Calculated properties

crystal & space group & case & functional & remark & result \\
\hline
decomposition of Ni(PF$_3$)$_4$* to Ni(PF$_3$)$_3$* + PF$_3$* on Cl-covered Ni/Si-terminated NiSi(111) at 5.2 Cl/nm² & - & 1.54 nm² cell & harmonic transition-state theory on r²SCAN+rVV10//rev-vdW-DF2 & the same calculation in rev-vdW-DF2 missed its lab check on clean surfaces' barriers; the barrier may be too high, as the path starts above the reactants' lowest state; the layer rearranges into a higher form than its reference, and a lower one may exist; the search may have missed a lower arrangement of the layer; may be too fast, as any rise to the separated fragments isn't counted & log10 of the forward rate constant in s⁻¹ at 200 °C -5.7; log10 of the forward rate constant in s⁻¹ at 300 °C -2.2; log10 of the forward rate constant in s⁻¹ at 400 °C 0.3; log10(reaction probability per collision from the gas) at 300 °C, site blocking by the layer ignored -14.3 \\
non-crystalline In–Ga–Zn oxide with [In]:[Ga]:[Zn] = 2:3:1 & - & O atom (bonded to 2 In and 1 Ga; to 1 In and 2 Ga without the defect; 3.22 Å from the defect) at an O vacancy (charge 0; the missing O was bonded to 2 In and 1 Ga; nearest metals Ga at 1.5 Å, In at 2.4 Å, In at 2.5 Å, Zn at 2.9 Å and Ga at 2.9 Å) & r²SCAN & not checked against measurements; a learned potential made the glass; with the core hole its sign may differ & O 1s binding energy shift in the initial-state approximation, relative to the O mean in the pristine film -0.24 eV; initial-state O 1s core-level shift (CLS) from the same atom's binding energy in the pristine structure -0.23 eV \\
initially clean NbN(100) after O-for-N substitution at 10.3 nm⁻² & - & removal of one surface atom as NbO2(g), 0.78 nm² cell & RPBE//r²SCAN+rVV10 & not checked against measurements; a rebuilt layer, which a real surface needn't reach; an upper bound & E$_{rem}$, lowest value among the sites found, any ligands sourced from the surface 4.77 eV \\
AlN & No. 186 & N-site P at an a+c mixed threading dislocation (TMD), Burgers vector 1/3⟨11-23⟩, line along [0001], glide plane (1-100), lowest core structure found, one defect per 10.0 Å of line & HSE06 on r²SCAN geometries & the same calculation in r2SCAN missed its lab check in Si; may not be converged with the cell's size & dislocation binding energy of the defect with charge 0, positive if attractive 2.79 eV \\
amorphous SiO$_2$ film surface carrying 4.1 fluorine atoms per nm² & - & ligand transfer F* + GeCl4 → Cl* + GeFCl3, which hands Cl to a top Si atom (originally bonded to 3 O and 1 F), 1.45 nm² cell & r²SCAN+rVV10 & one patch of a glass that a learned potential made; the surface is metastable, as it has a lower form & ZPE correction to the activation energy from the adsorbed state -0.02 eV; change in zero-point energy from the separated reactants to the transition state 0.00 eV; ZPE correction to E$_{ads}$ before reaction 0.02 eV; change in zero-point energy from the separated reactants to the separated products -0.01 eV \\
amorphous GaZnO_x (Ga/Zn = 1/5) & - & O atom (bonded to 1 Ga and 3 Zn; 3.05 Å from the defect) at an O vacancy (charge +2; the missing O was bonded to 1 Ga and 2 Zn; nearest metals Zn at 2.0 Å, Zn at 2.7 Å, Ga at 2.7 Å, Zn at 2.8 Å and Zn at 3.0 Å) & LAK on r²SCAN geometries & such values missed their lab check; a learned potential made the glass; includes a lasting rearrangement of the glass & nuclear quadrupole coupling constant C_Q of ¹⁷O 1.71 MHz \\
amorphous Ga2O3 & - & O atom (bonded to 3 Ga; 3.42 Å from the defect) at an O vacancy (charge +2; the missing O was bonded to 3 Ga; nearest metals Ga at 1.9 Å, Ga at 2.2 Å, Ga at 2.9 Å, Ga at 3.0 Å and Ga at 3.2 Å) & r²SCAN & such values missed their lab check; a learned potential made the glass; includes a lasting rearrangement of the glass & nuclear quadrupole coupling constant C_Q of ¹⁷O 6.06 MHz; EFG tensor asymmetry 0.41 \\
fluorinated monoclinic HfO2(-111), with 18.3 F per nm² & - & reaction Hf* + F* + Zn(C2H5)2(g) → Hf(C2H5)* + ZnF(C2H5)(g) at a top Hf atom (originally bonded to 6 F; already out on the surface, 6.3 Å from its lattice site), in a rebuilt form of the surface, 1.31 nm² cell & HSE06-D3(BJ)//r²SCAN+rVV10 & not checked against measurements; the surface has many rebuilt forms, and lower ones may exist; the surface is metastable, as it has a lower form & reaction energy for uptake of the ligand 1.03 eV \\
uncovered (110) face of tantalum & - & surface Ta atom (bonded to H and 10 Ta, and to Si and I of the adsorbate; 0.2 Å above the adsorbate-free surface's top heavy atom) beside reacted SiH2I2 (split into SiH (on Ta), H (on Ta) and 2 × I (on Ta)), coverage 0.81 per nm² & r²SCAN ΔSCF on r²SCAN+rVV10 geometries & its lab check passed, but had no case like this; other products may be lower & BE(Ta 4f7/2) relative to the Fermi edge with single-line experimental calibration 22.37 eV; Ta 4f7/2 binding energy shift relative to the substrate peak 0.80 eV; initial-state part of BE(Ta 4f7/2) − BE(substrate Ta 4f7/2) 0.88 eV; final-state relaxation term in BE(Ta 4f7/2) − BE(substrate Ta 4f7/2) -0.08 eV \\
chlorine atom adsorbed on Co/Si-terminated CoSi (100) at a CH$_3$ precoverage of 6.8 per nm² & - & 1.17 nm² cell & rev-vdW-DF2 & this method missed its lab check on clean surfaces & adsorption energy E$_{ads}$ (negative = bound) -3.07 eV; change in adsorption energy relative to the clean surface (positive = weaker binding) 0.38 eV \\
amorphous In-Zn oxide (In:Zn = 1:2) & - & O atom (bonded to 3 In and 1 Zn; 2.78 Å from the defect) at an O vacancy (charge +2; the missing O was bonded to 5 Zn; nearest metals Zn at 2.0 Å, Zn at 2.1 Å, Zn at 2.1 Å, Zn at 2.5 Å and Zn at 2.5 Å) & r²SCAN & not checked against measurements; a learned potential made the glass; includes a lasting rearrangement of the glass; without the cell's charged background, about 0.2 eV higher per unit of positive charge; with the core hole its sign may differ & O 1s binding energy shift in the initial-state approximation, relative to the O mean in the pristine film 0.20 eV; initial-state O 1s core-level shift (CLS) from the same atom's binding energy in the pristine structure -0.04 eV \\
gaseous AlBi(tBu)3(Et)3 & - & from the crystal with space group P21/c, 4 formula units per primitive cell & rev-vdW-DF2 & - & electric dipole moment 3.52 D; ⟨Al–C⟩ 2.037 angstrom; ⟨Bi–C⟩ 2.285 angstrom; ⟨Al–Bi⟩ 2.984 angstrom \\
β-Si$_3$N$_4$(0001) slab covered with 6.0 F/nm² and 6.0 NH/nm² & - & etch step (*N)2SiF2 + CH3F(g) → (*N)SiF3 + *N(CH3) (CH3F breaking the Si-N back bond; once the site has reacted with 1 HF; the site also has a dative bond to *NH2), 1.50 nm² cell & transition-state theory on RPBE//r²SCAN+rVV10 & r2SCAN+rVV10 missed its lab check on barriers & base-10 logarithm of the reaction rate in s⁻¹ per unoccupied site, starting from the gaseous reactant at 1 Torr and 25 °C -47.4; base-10 logarithm of the reaction rate in s⁻¹ per unoccupied site, starting from the gaseous reactant at 1 Torr and 250 °C -26.5; base-10 logarithm of the reaction rate in s⁻¹ per unoccupied site, starting from the gaseous reactant at 1 Torr and 600 °C -15.2 \\
cubic zinc-blende GaN with 8.33% of the cations substituted by Cr & - & stress-free, one quasi-random Ga44Cr4N48 cell & GGA-PBEsol & not checked against measurements & cell length a 4.498 angstrom \\
wet-etch step in which H$_3$PO$_4$(aq) and H$_3$O⁺(aq) together cleave the B-O bond of BF$_2$-OSi(OH)$_3$ (model cluster for borosilicate glass) & - & 3 further explicit waters, etchant at 1 mol/L, its parts already together, associative path & ωB97M-V/SMD//B3LYP-D4 & this method missed its lab check & relative free energy of the product complex (PC) at 25 °C, with the sum of the isolated reactants set to zero -6.5 kJ/mol \\
amorphous Ga-Zn oxide (Ga:Zn = 5:1) & - & Zn atom (bonded to 4 O; 3.71 Å from the defect) at an O vacancy (charge +2; the missing O was bonded to 3 Ga; nearest metals Ga at 1.5 Å, Ga at 2.0 Å, Ga at 2.8 Å, Ga at 3.0 Å and Ga at 3.4 Å) & LAK on r²SCAN geometries & such values missed their lab check; a learned potential made the glass; the sign means little, as η is near 1 & ⁶⁷Zn NMR quadrupolar coupling parameter C_Q 39.1 MHz \\
Mn adatom on monolayer MoS$_2$, biaxial tensile strain ε = 3%, single-adatom limit & - & - & rev-vdW-DF2 & the same calculation in r2SCAN+rVV10 missed its lab check on barriers; assumes that the spin changes freely along the path; functionals disagree on its spin & lowest hopping diffusion barrier 0.599 eV \\
interstitial H atom near the interface of a GeO$_2$ layer on Ge(001) & - & 5.0 Å into the amorphous GeO2 from interface 1, bonded to 1 O at charge +1, bonded to 1 O at charge -1 & HISS & one site in one model; includes a wider rearrangement of the stack; the H stays a proton, with its electrons on the stack's own atoms; not converged with the cell's size; its depth differs with its charge; the same calculation in HSE06 missed its lab check & defect level (+1/-1) above E$_V$ of germanium 0.60 eV \\
Mg3/Ti(0001) & - & lowest flat-lying form & GGA-PBEsol & the program warned about an electronic state; the slab's magnetism may be an artefact & min. d(Mg–Mg), intracluster 3.53 angstrom; nearest-neighbour distance to surface Ti 2.69 angstrom; m$_s$ of the cluster (Hirshfeld, net) 0.0 μ_B; binding energy of the cluster to the surface, relative to the free cluster in the same frozen geometry (positive if bound) 5.89 eV \\
RuAl & Pm-3m & randomly placed Sb atoms on Al sites, 25.0 per 100 lattice sites, or 50% of the Al sites, atoms at rest, averaged over directions & LDA + Kubo-Greenwood on PBEsol geometries & the extrapolation to zero broadening is over 20% unsure & residual resistivity ρ$_0$ 30.4 μΩ·cm; concentration-normalised residual resistivity of the defects 1.2 μΩ cm per % of sites \\
4H-SiC & No. 186 & substitutional Mo on the Si site, 4H polytype, charge 0, spin 1, on the quasi-cubic site of Si, about C3v symmetry, nucleus: Si with 4 C at 1.86 to 1.89 Å, 3.12 Å from the atom with the most spin, mean of 9 alike & PBEsol on HSE06 geometries & the isotropic part lacks core polarization & Fermi-contact hyperfine coupling a for silicon-29 -27.0 MHz; axial spin-dipolar term b of the ²⁹Si A-tensor (A∥ = a$_{iso}$ + 2b) -1.54 MHz \\
MgO & - & substitutional Ge on the Mg site, charge +1, spin 1/2, about Oh symmetry, nucleus: O with 1 Ge at 2.08 Å and 5 Mg at 2.13 to 2.15 Å, 2.08 Å from the atom with the most spin, mean of 6 alike & r²SCAN on HSE06 geometries & this charge is never the stable one & ¹⁷O quadrupolar coupling constant C$_Q$ -2.74 MHz; atomic spin population (Voronoi partitioning) 0.093 electrons \\
Si3Ge (P-4m2) with N on 1.04% of the Si sites (3.8×10²⁰ cm⁻³) & - & ordered alloy, periodic array of neutral dopants, site beside 4 Si, at the undoped r2SCAN lattice, site symmetry m, no spin-orbit coupling & r²SCAN & not checked against measurements; another form is close in energy, and other methods may prefer it & scattering potential of the dopant for conduction electrons (product of cell volume and r.m.s. matrix element, wave vector change 0.57 Å⁻¹, 0.21 eV from the band edge) 120 eV Å³ \\
hexagonal BN & - & substitutional C on the B site neighboring substitutional Mg on the B site, at the measured lattice, charge +1, spin 1/2, about C1 symmetry, nucleus: Mg with 4 N at 1.94 to 2.14 Å, part of the defect, 1.97 Å from the atom with the most spin & PBEsol on HSE06 geometries & - & ²⁵Mg quadrupolar coupling constant C$_Q$ -7.45 MHz; atomic spin population (Voronoi partitioning) 0.006 electrons \\
Si & - & substitutional S dopant neighboring an interstitial O atom, in its lowest form at each charge & HSE & a charge isn't stable at this strain & (+1/0) transition level above the valence band maximum under -2% biaxial (001) in-plane strain, for the lowest-energy orientation 0.233 eV \\
the gas-phase dissociative electron attachment e⁻ + C2F5CH=CH2 → C2F5⁻ + C2H3 & - & parent molecule: 3,3,4,4,4-pentafluoro-1-butene & CCSD(T)//ωB97X-D3(BJ) & not checked against measurements & thermodynamic energy threshold E$_{thr}$ at 0 K 2.66 eV \\
H-terminated diamond(111) (one H per surface C atom) & - & gain peak (mostly the C-H stretch of CH bonded to three C; the lower in wavenumber of 2 such) in the infrared difference spectrum (after less before, reacting groups only, field normal to the surface, 20 cm-1 line width) of the step C-H* + Hf(NMe2)4 → C-Hf(NMe2)3* + HNMe2, 0.9 nm² cell & r²SCAN+rVV10 & not checked against measurements; the product may have lower forms & IR band strength gained per cell, quoted for a single line with the same peak height 23 km/mol \\
amorphous In-Ga-Zn oxide (In:Ga:Zn = 1:2:1) & - & Ga atom (neighbours O at 1.75, 1.79 and 1.83 Å; nearest metal Zn at 2.59 Å; 2.38 Å from the defect) at an O vacancy (charge +2; the missing O was bonded to 2 In and 1 Ga; nearest metals Ga at 2.4 Å, In at 2.4 Å, In at 2.4 Å, Zn at 3.0 Å and In at 3.6 Å) & HSE06 ΔSCF on r²SCAN geometries & not checked against measurements; a learned potential made the glass; without the cell's charged background, about 0.2 eV higher per unit of positive charge & gallium 2p core-level binding energy minus its mean value in the film without defects 1.26 eV \\
protolytic equilibrium [Mn(SO$_4$)(H$_2$O)$_5$] ⇌ [Mn(SO$_4$)(OH)(H$_2$O)$_4$]⁻ + H⁺ in aqueous medium & - & ligand, in any protonation state: sulfate & PBE0-D3(BJ)/SMD//B3LYP-D4 with no outer waters and a literature proton hydration energy & the same calculation in ωB97M-V/SMD missed its lab check; the method's mean absolute error on like measurements is 4.1 log units & acid ionization constant (pK_a) at 25 °C 14.7 \\
Ge & - & substitutional Ag dopant, at the measured lattice, charge -2, spin 1/2, about Cs symmetry, nucleus: Ge with 4 Ge at 2.43 to 2.46 Å, 6.17 Å from the atom with the most spin & DD-PBE0 on HSE06 geometries & probably depends on the cell's size; sensitive to the k-mesh; the isotropic part lacks core polarization & ⁷³Ge isotropic HF parameter a -5.00 MHz; b(⁷³Ge) (hyperfine tensor with A∥ = a + 2b) -0.80 MHz \\
Hf(NMe2)4 adsorbed on bare amorphous HfO2 & - & coverage 0.84 per nm², intact & ωB97M-V//r²SCAN+rVV10 & not checked against measurements; one small patch, and a learned potential made the glass & adsorption energy (negative if bound) -4.14 eV \\
reaction Ir(MeCp)(chd)* → Ir(cyclo[CH2CHCHCHCHCH])(MeCp)* + H* on Ir(211) precovered with 7.7 CO per nm² & - & 1.82 nm² cell, chd: 1,3-cyclohexadiene & optB88-vdW//rev-vdW-DF2 & the same calculation in rev-vdW-DF2 missed its lab check on clean surfaces' barriers; an adsorbate's ring lies on the surface, and has nearly left its metal & E$_a$ from the adsorbed reactant 0.07 eV \\